Calculated properties

GGA-PBEsol run on VTaO4 [P21/c], (010) slab, d_slab = 4.7 Å finished: E_vac − E_VBM = 5.15 eV
HSE run on Sr2NF, (001) surface slab, approximately 13 Å thick, with H on the outermost F sites finished: E_vac − E_VBM = 3.01 eV
HSE run on GaVO4 [C2/m], (001) slab, d_slab = 18.6 Å finished: E_vac − E_VBM = 7.88 eV
mTASK run on BaHfP2 [R-3m], (11-20) slab, d_slab = 9.7 Å finished: E_vac − E_VBM = 2.69 eV
HISS+SOC run on Rb2SnZn2Te4 [C2/m], (010) slab, d_slab = 6.7 Å finished: E_vac − E_VBM = 3.55 eV
r²SCAN run on Cd2STe [R3m], (11-20) surface, 4.4 Å film finished: E_vac − E_VBM = 5.92 eV
GGA-PBEsol run on CsPbBiCl6 [P312], (11-20) slab, d_slab = 14.6 Å finished: E_vac − E_VBM = 6.78 eV
SCAN run on Cs2KIrH6 [Fm-3m], (110) slab, d_slab = 12.4 Å finished: E_vac − E_VBM = 3.43 eV
DFT-LDA run on stannite Cu2HgSiTe4, (100) slab, d_slab = 6.1 Å finished: E_vac − E_VBM = 4.86 eV
mBEEF run on K2HSBr [P21/m], (010) slab, d_slab = 14.4 Å finished: E_vac − E_VBM = 5.28 eV
HSEsol run on SrTcO3, (110) surface slab, around 10 Å in thickness, indices relative to the ordered structure's axes, outermost O exchanged for S finished: E_vac − E_VBM = 4.98 eV
r²SCAN run on YO2 [C2/m], (010) slab, d_slab = 7.4 Å finished: E_vac − E_VBM = 4.35 eV